Task: estimate the DFT-r2SCAN result for tetragonal Ru-Al compound Ru2Al3 (I4/mmm, tetragonal).
Answer: formation energy per atom -0.77 eV/atom

Q: What does DFT-PBEsol give for orthorhombic W-Ru-Cu compound WRu2Cu (Cmcm, orthorhombic)?
A: The formation energy per atom is 0.09 eV/atom.

Task: estimate the rVV10 result for trigonal HfMoSe3Te (P3m1, trigonal).
Answer: formation energy per atom -0.64 eV/atom

Task: estimate the DFT-r2SCAN result for trigonal Sc2O2Se (P-3m1, trigonal).
Answer: formation energy per atom -3.23 eV/atom

Q: What does DFT-r2SCAN give for cubic Mg-Zr-Ir-Al compound MgZrIrAl (F-43m, cubic)?
A: The formation energy per atom is -0.75 eV/atom.

Task: estimate the optB88-vdW result for orthorhombic Ag2TiSeTe2 (Cmc2_1, orthorhombic) (remark: doubtful: it includes the strain energy of another functional's geometry).
Answer: formation energy per atom -0.35 eV/atom

Task: estimate the DFT-r2SCAN result for rhombohedral MgSc2Se (magnesium scandium selenide) (R-3m, rhombohedral).
Answer: formation energy per atom -0.86 eV/atom

Q: What does optB86b-vdW give for ScZrCuZn (P4mm) (remark: doubtful: it includes the strain energy of another functional's geometry)?
A: The formation energy per atom is -0.26 eV/atom.

Q: What does DFT (LDA) give for tetragonal Au-Cu compound Au4Cu (I4/mmm, tetragonal)?
A: The formation energy per atom is -0.02 eV/atom.

Q: What does DFT-HSE06 give for cubic Ti-Ir-Zn compound TiIrZn2 (F-43m, cubic) (remark: doubtful: it includes the strain energy of another functional's geometry)?
A: The formation energy per atom is -0.48 eV/atom.

Task: estimate the MACE-MPA-0 (machine-learned potential) result for orthorhombic Ga3AlN3Sb (Amm2, orthorhombic).
Answer: formation energy per atom -0.18 eV/atom

Task: estimate the SevenNet-0 (machine-learned potential) result for KNO3 (R3m).
Answer: formation energy per atom -1.06 eV/atom
Measurements on KNO3 (Pnma) find a formation enthalpy of -492.5 kJ/mol (298 K).

Task: estimate the RPA@r2SCAN result for Hf2PtNiGe2 (R3m).
Answer: formation energy per atom -0.85 eV/atom

Task: estimate the r2SCAN+D3(BJ) result for trigonal Y3BiSe4F4 (P3m1, trigonal).
Answer: formation energy per atom -2.78 eV/atom

Task: estimate the DFT-r2SCAN result for orthorhombic Zr-Ag-Au-Zn compound Zr4Ag3AuZn4 (Imm2, orthorhombic).
Answer: formation energy per atom -0.26 eV/atom

Q: What does r2SCAN+D4 give for trigonal InGa3Al2Sb6 (indium gallium aluminum antimonide) (P3m1, trigonal) (remark: doubtful: it includes the strain energy of another functional's geometry)?
A: The formation energy per atom is -0.19 eV/atom.

Task: estimate the DFT-r2SCAN result for monoclinic Li2Sc2Se3Te (C2, monoclinic).
Answer: formation energy per atom -1.54 eV/atom

Q: What does PET-MAD-S 1.6 (machine-learned potential) give for monoclinic BaRaSr4S6 (barium radium strontium sulfide) (C2/m, monoclinic)?
A: The formation energy per atom is -2.45 eV/atom.

Task: estimate the rSCAN result for cubic TiCo3B (titanium cobalt boride) (Pm-3m, cubic).
Answer: formation energy per atom -0.19 eV/atom

Q: What does vdW-DF2 give for triclinic KLa2TaS4O2 (P-1, triclinic)?
A: The formation energy per atom is -2.44 eV/atom.

Q: What does DFT-PBEsol give for rhombohedral RbLaAu2Br6 (rubidium lanthanum gold bromide) (R3, rhombohedral)?
A: The formation energy per atom is -1.15 eV/atom.

Task: estimate the DFT-PBEsol result for hexagonal BaCuP (barium copper phosphide) (P-6m2, hexagonal).
Answer: formation energy per atom -0.79 eV/atom

Task: estimate the DFT (LDA) result for monoclinic CoPS4 (C2/m, monoclinic) (remark: doubtful: it includes the strain energy of another functional's geometry).
Answer: formation energy per atom -0.53 eV/atom

Q: What does optB88-vdW give for cubic CuPF6 (Fm-3m, cubic)?
A: The formation energy per atom is -2.11 eV/atom.